Computed values

[HISS] low quartz (silica), (F_O–Hf_Si) defect complex, spin state with total moment 1 μB for defect charge 0 and 0 μB for defect charge -1, metastable form of the defect at charge 0 (remark: one charge is never the lowest (negative U); it has rearranged away from the named sites; such values missed their lab check): vertical PL energy, conduction band electron captured by the defect at q = 0 = 0.51 eV, vertical photoionization energy for electron emission from charge state -1 = 5.91 eV, vertical emission energy for recombination of a valence band hole with the defect in charge state -1 = 3.06 eV, vertical photoionization energy for hole emission from charge state 0 = 8.47 eV
[r²SCAN+rVV10] polar o-phase of Hf0.5Zr0.5O2 (Pca2₁), (011) film, biaxial strain ε = +2%, one Hf16Zr16O64 quasirandom cell, lowest-lying unconstrained +P to −P path found, 32 f.u.: volume per cation site at the transition state = 34.04 Å3, calculated band gap (at the transition state) = 4.56 eV
[DFT (r2SCAN)] c-silicon, (C_Si–Na_i) defect complex, total magnetic moment 0 μB for q = +1 and 1 μB for q = 0 (remark: a lower electronic state was found; one charge is never the lowest (negative U); the pair isn't bound at some charges; one vibration describes it poorly; such values missed their lab check): Huang–Rhys factor on the q = +1 potential energy surface, starting from the q = 0 structure = 23, effective vibrational energy ħΩ of the charge +1 state along the +1/0 configuration coordinate = 39 meV, effective vibrational energy ħΩ of the charge 0 state along the +1/0 configuration coordinate = 18 meV
[r²SCAN+rVV10] polar orthorhombic (Pca21) Hf0.5Zr0.5O2 with Se on 1.56% of the anion sites, stress-free, one quasi-random Hf16Zr16O63Se cell, uniform polarization reversal through the tetragonal structure (remark: the tetragonal structure is distorted): volume per cation site at the transition state = 34.18 Å3, calculated band gap (at the transition state) = 3.52 eV
[DFT (r2SCAN)] amorphous multicomponent oxide with In, Ga and Zn cations in a mole ratio of 4:2:3, H atom (neighbours Zn at 1.58 Å (which has 3 O), Ga at 1.79 Å (4 O); nearest O at 2.39 and 2.56 Å) at an O vacancy with one H 3.1 Å away (charge 0; as H on metal; the missing O was bonded to 1 In, 1 Ga and 2 Zn; the metals nearest to the vacant site are Zn at 1.9 Å, In at 2.2 Å, In at 2.4 Å, Ga at 2.7 Å and Ga at 3.4 Å) (remark: a learned potential made the glass; it may ionize in a larger cell; this form is never the stable one in HSE06): s-projected atomic spin population (PAW sphere) = 0.006 electrons
[hybrid DFT (HSE06)] monoclinic zirconia (P2_1/c), point defect Tc_Zr, spin state with total moment 2 μB for defect charge -3 and 1 μB for defect charge -4, metastable form of the defect at charge -4 (remark: one charge is never the lowest (negative U); the spin is unsure; one charge would lose its carrier to a band): E(3-/4-) - E_VBM = 5.29 eV, E_CBM - E(3-/4-) = 0.00 eV
[rev-vdW-DF2] reaction (CH3)2NNH2* → N(CH3)2* + NH2* on Ru(0001) precovered with 1.3 cod per nm², 1.59 nm² cell, cod: 1,5-cyclooctadiene (remark: this method missed its lab check on clean surfaces' barriers; the clean surface's cell may differ in width): change in transition-state energy from the clean surface, with both energies relative to the gas = 0.33 eV
[DFT (r2SCAN)] amorphous In-Zn oxide (In:Zn = 1:1), O atom (bonded to 3 In and 1 Zn; 3.10 Å from the defect) at an O vacancy holding two H (charge +2; as one H on metal and a hydroxyl; the missing O was bonded to 2 In and 2 Zn; nearest metals Zn at 1.9 Å, In at 2.1 Å, Zn at 2.6 Å, In at 3.0 Å and In at 3.6 Å) (remark: not checked against measurements; a learned potential made the glass; without the cell's charged background, about 0.2 eV higher per unit of positive charge; with the core hole its sign may differ): O 1s binding energy shift in the initial-state approximation, relative to the O mean in the pristine film = 0.17 eV, initial-state ΔBE(O 1s) vs. the same atom without the defect = -0.17 eV